Calculated properties

formula	space group	system	theory	remark	average electron effective mass [m0]	experimental value
GeTiO3	R-3	-	rev-vdW-DF2	-	1.51	-
ordered Ga0.5Al0.5N	Pmn2_1, #31	-1.2% [100] uniaxial strain	PBE	-	0.25	-
AlGaO3	R3c, #161	-	GLLB-SC	-	0.37	-
Hf2O6Zr	P-3m1, #164	-	PBEsol	-	0.89	-
Al4GeSiS10	Pmn21	+1.6% biaxial strain in the (001) plane	LDA	-	0.27	-
ordered Ga0.75Al0.25N	Pm, #6	+1.5% shear deformation between [010] and [001]	PBEsol	-	0.21	-
Ag3PS4	Pmn2_1, #31	+2.4% (001) biaxial strain	r2SCAN	-	0.25	-
GaAl2BN4	Pmm2	at 4 GPa	optB88-vdW	-	0.34	-
Cl4Hf	P2/c, #13	-3% [001] uniaxial strain	optB88-vdW	doubtful	2.63	-
GaO7ScSi2	C2, #5	-	r2SCAN	-	0.78	-
H4Na2NiO10Se2	P-1, #2	-1% (100) biaxial strain	PBE	doubtful: the differences between the cells may be largely numerical noise or rounding	4.28	-
AlGa2N3	P3m1, #156	-	PBE	-	0.21	-
SnPt3Se8	-	sheet	PBEsol	-	0.43	-
ordered AlP0.5As0.5	R3m, #160	-	LDA	-	0.32	-
BaO3Ti	Pm-3m, #221	with the lattice vectors of BaZrO3	PBE	doubtful	0.69	BaO3Ti (P4mm): electron mass = 6.5 m_e (n-type)
rock salt MgS	Fm-3m, #225	+0.75% (111) biaxial strain	PBEsol	-	0.34	-
GeN4Si2	P2_1/m, #11	-0.5% (010) biaxial strain	GFN1-xTB (tight binding)	-	1.00	-
Au2SO4	Fddd	-	r2SCAN+D4	-	0.78	-
MgZnO2	Cm	+3% uniaxial strain along [001]	r2SCAN	-	0.29	-
CdHgMgSe3	P3m1, #156	-	LDA	-	0.04	-
AlB5N4P2	P3m1	-	r2SCAN	-	0.80	-
Fe2O6PbZr	R3, #146	-	PBE	doubtful	6.99	-
ordered Hg0.5Zn0.5SnO3	R3, #146	+2.4% equibiaxial strain in (0001), other strain components zero	optB88-vdW	doubtful: the gap is so narrow that the bands may be inverted	0.09	-
Sc2AlN3	Immm	-1.5% biaxial strain in the (001) plane	PBEsol	doubtful: the gap is so narrow that the bands may be inverted	0.29	-
ordered PbHf0.5Ti0.5O3	P4/mmm, #123	-	PBEsol	doubtful	0.73	-
ordered In0.25Ga0.75Te0.375Se0.625	P3m1, #156	P = 2 GPa	PBE+D3(BJ)	doubtful	0.07	-
BaC2Cl2N2S2Sn	Pm, #6	-	PBEsol	-	0.87	-
LaLuO6Sc2	P4/mmm, #123	-	r2SCAN	-	0.66	-
ordered NaTa0.5Nb0.5O3	Fm-3m, #225	-	PBEsol	doubtful	0.39	-
HgSeTe2Zn2	I-4m2, #119	-	revPBE+D3(BJ)	doubtful: the gap is so narrow that the bands may be inverted	0.03	-
ordered Cs0.5Rb1.5Se3	Cm, #8	-1.5% (001) biaxial strain	LDA	-	0.51	-
IIn	-	two-dimensional (2D) nanosheet	PBEsol	-	0.21	-